DFT results

LaIr2 (Fd-3m) by optPBE-vdW → lowest zone-center optical phonon frequency (negative if imaginary) 54.56 cm-1
YAgAs (P-6m2) by GGA-PBEsol → lowest zone-center optical phonon frequency (negative if imaginary) 32.68 cm-1
Ba2LuPO6 (#225) by r²SCAN → lowest zone-center optical phonon frequency (negative if imaginary) 140.2 cm-1, isotropic average of the lattice thermal conductivity tensor at room temperature 9.790 W/m-K, mean κ_lat of the monoisotopic crystal at room temperature 9.834 W/m-K
ordered In0.2Ga0.8As0.4P0.6 (#160) by GGA-PBEsol → lowest zone-center optical phonon frequency (negative if imaginary) 43.21 cm-1
La2Co2Al (#71) by HISS → lowest zone-center optical phonon frequency (negative if imaginary) 76.45 cm-1
MoZr3Nb2N6 (#187) by GGA-PBEsol → lowest zone-center optical phonon frequency (negative if imaginary) 70.27 cm-1, basal-plane ρe-ph at room temperature 53.78 uOhm cm, ρc (phonon-limited, 300 K) 70.11 uOhm cm, λ 0.613, electronic mean free path at room temperature 4.025 nm
Sn2Se (#194) by HISS → lowest zone-center optical phonon frequency (negative if imaginary) -70.92 cm-1
Li2TlAsBr6 (#148) by GGA-PBEsol → lowest zone-center optical phonon frequency (negative if imaginary) 33.36 cm-1, average high-frequency dielectric constant 4.649, polarization-averaged long-wavelength refractive index 2.156
ScPdAg (#63), strained +1.5% in shear between [010] and [100] by GGA-PBEsol → lowest zone-center optical phonon frequency (negative if imaginary) 60.18 cm-1
V3Ni2 (I4/mmm), -1% uniaxial strain along [001] by MEAM (force field) → lowest zone-center optical phonon frequency (negative if imaginary) 90.42 cm-1
Mo2Ag2Cu (#107), +2.4% [001] uniaxial strain by r²SCAN → lowest zone-center optical phonon frequency (negative if imaginary) 71.17 cm-1
MgIn2HfO6 (#146), -4.5% [11-20] uniaxial strain by r²SCAN → lowest zone-center optical phonon frequency (negative if imaginary) 121.9 cm-1
Cs2SnHgCl6 (#148), fixed Cs2SnHgBr6 cell by GGA-PBEsol → lowest zone-center optical phonon frequency (negative if imaginary) -41.78 cm-1
BaRh2GaAs (I4mm), -0.5% biaxial strain in the (100) plane by GGA-PBEsol → lowest zone-center optical phonon frequency (negative if imaginary) 96.38 cm-1
LuAlO3 (#161) by GGA-PBEsol → lowest zone-center optical phonon frequency (negative if imaginary) 107.7 cm-1
KMoCl6 (#148) by r²SCAN → lowest zone-center optical phonon frequency (negative if imaginary) -319.1 cm-1